Simulation summary

r2SCAN meta-GGA gives an In atom (bonded to 6 O at 2.18 to 2.29 Å) in amorphous indium-zinc oxide (5:1 In:Zn) (defect-free quenched configuration #4) (remark: such values missed their lab check, which had only other elements; a learned potential made the glass) a C_Q (e²qQ/h) of ¹¹⁵In of -104 MHz and a η (EFG) of 0.35.
LAK on r2SCAN geometries predicts that an In atom (bonded to 6 O; 3.70 Å from the defect) at an O vacancy (charge +2; the missing O was bonded to 1 In, 2 Ga and 1 Zn; nearest metals Zn at 2.4 Å, Ga at 2.5 Å, In at 2.8 Å, Ga at 2.9 Å and Ga at 3.5 Å) in non-crystalline In–Ga–Zn oxide with [In]:[Ga]:[Zn] = 3:2:1 (remark: such values missed their lab check, which had only other elements; a learned potential made the glass) has a C_Q (e²qQ/h) of ¹¹⁵In of -64 MHz.
HSE06 on r2SCAN geometries predicts that an In atom (bonded to 5 O; 2.94 Å from the defect) at an O vacancy holding two H (charge 0; as two H on metals; the missing O was bonded to 4 In; nearest metals In at 2.1 Å, In at 2.2 Å, In at 2.4 Å, In at 2.9 Å and In at 3.9 Å) in amorphous In$_{2}$O$_{3}$ (remark: such values missed their lab check, which had only other elements; a learned potential made the glass) has a C_Q (e²qQ/h) of ¹¹⁵In of 271 MHz.
HSE06 on r2SCAN geometries predicts that an In atom (bonded to 6 O; 2.74 Å from the defect) at interstitial H (charge +1; as a hydroxyl; nearest metals Zn at 2.4 Å, Zn at 2.6 Å, In at 2.7 Å, In at 2.9 Å and In at 2.9 Å) in amorphous In-Zn oxide (In:Zn = 2:1) (remark: such values missed their lab check, which had only other elements; a learned potential made the glass) has a C_Q (e²qQ/h) of ¹¹⁵In of 173 MHz.
HSE06 on r2SCAN geometries predicts that an In atom (bonded to 5 O at 2.09 to 2.25 Å) in non-crystalline In–Ga–Zn oxide with [In]:[Ga]:[Zn] = 2:1:3 (defect-free quenched configuration #6) (remark: such values missed their lab check, which had only other elements; a learned potential made the glass) has a C_Q (e²qQ/h) of ¹¹⁵In of 128 MHz.
r2SCAN meta-GGA predicts that an In atom (bonded to 5 O; to 6 O without the defect; 3.74 Å from the defect) at interstitial H (charge -1; as H on metal; nearest metals Ga at 1.6 Å, Ga at 2.3 Å, Ga at 2.4 Å, Ga at 2.8 Å and Ga at 3.0 Å) in amorphous indium-gallium oxide (1:5 In:Ga) (remark: such values missed their lab check, which had only other elements; a learned potential made the glass; usually not the lowest form at this charge) has a C_Q (e²qQ/h) of ¹¹⁵In of 345 MHz and a η (EFG) of 0.72.
HSE06 on r2SCAN geometries predicts that an In atom (bonded to 6 O; to 7 O without the defect; 2.39 Å from the defect) at an O vacancy (charge +2; the missing O was bonded to 2 In and 1 Ga; nearest metals Ga at 2.1 Å, In at 2.4 Å, In at 2.4 Å, Zn at 2.9 Å and In at 3.5 Å) in non-crystalline In–Ga–Zn oxide with [In]:[Ga]:[Zn] = 10:1:1 (remark: such values missed their lab check, which had only other elements; a learned potential made the glass; the sign means little, as η is near 1) has a C_Q (e²qQ/h) of ¹¹⁵In of -219 MHz.
LAK on r2SCAN geometries predicts that an In atom (bonded to 6 O; 3.76 Å from the defect) at interstitial H (charge -1; as H on metal; nearest metals Zn at 1.6 Å, Zn at 1.8 Å, Zn at 3.0 Å, Zn at 3.6 Å and Ga at 3.7 Å) in non-crystalline In–Ga–Zn oxide with [In]:[Ga]:[Zn] = 3:1:2 (remark: such values missed their lab check, which had only other elements; a learned potential made the glass; usually not the lowest form at this charge; includes a lasting rearrangement of the glass) has a C_Q (e²qQ/h) of ¹¹⁵In of -132 MHz.
HSE06 on r2SCAN geometries predicts that an In atom (with a share of the trapped electrons; neighbours O at 2.12, 2.22, 2.29 and 2.38 Å; nearest metal Zn at 2.84 Å; 1.95 Å from the defect) at an O vacancy with one H 3.6 Å away (charge -1; as H on metal; the missing O was bonded to 1 In and 3 Zn; the metals nearest to the vacant site are In at 2.0 Å, Zn at 2.1 Å, In at 2.4 Å, In at 2.6 Å and Zn at 3.1 Å) in amorphous indium-zinc oxide (1:1 In:Zn) (remark: such values missed their lab check, which had only other elements; a learned potential made the glass; it may ionize in a larger cell; metals trap two of the electrons, and in HSE06 such forms are almost never as stable as charge +1) has a C_Q (e²qQ/h) of ¹¹⁵In of -252 MHz and a η (EFG) of 0.43.
HSE06 on r2SCAN geometries gives an In atom (bonded to 6 O; 2.63 Å from the defect) at interstitial H (charge -1; as a hydroxyl; nearest metals In at 2.6 Å, In at 2.6 Å, Ga at 2.7 Å, Ga at 2.8 Å and Ga at 3.0 Å) in amorphous In-Ga-Zn oxide (In:Ga:Zn = 1:2:1) (remark: such values missed their lab check, which had only other elements; a learned potential made the glass; metals trap two of the electrons, and in HSE06 such forms are almost never as stable as charge +1; includes a lasting rearrangement of the glass) a C_Q (e²qQ/h) of ¹¹⁵In of -173 MHz.
HSE06 on r2SCAN geometries predicts that an In atom (bonded to 6 O; 3.89 Å from the defect) at an O vacancy with one H 2.7 Å away (charge -1; as H on metal; the missing O was bonded to 2 In and 1 Zn; the metals nearest to the vacant site are Zn at 1.7 Å, In at 1.7 Å, In at 2.3 Å, Zn at 3.2 Å and In at 3.3 Å) in amorphous InGaZnO4 of low density (5.53 g/cm³) (remark: such values missed their lab check, which had only other elements; a learned potential made the glass; metals trap two of the electrons, and in HSE06 such forms are almost never as stable as charge +1; the sign means little, as η is near 1) has a C_Q (e²qQ/h) of ¹¹⁵In of 336 MHz.
HSE06 on r2SCAN geometries predicts that an In atom (bonded to 5 O; 2.62 Å from the defect) at interstitial H (charge +1; as a hydroxyl; nearest metals Zn at 2.4 Å, In at 2.6 Å, In at 2.7 Å, In at 2.8 Å and In at 3.4 Å) in non-crystalline In–Ga–Zn oxide with [In]:[Ga]:[Zn] = 3:1:1 (remark: such values missed their lab check, which had only other elements; a learned potential made the glass) has a C_Q (e²qQ/h) of ¹¹⁵In of -288 MHz.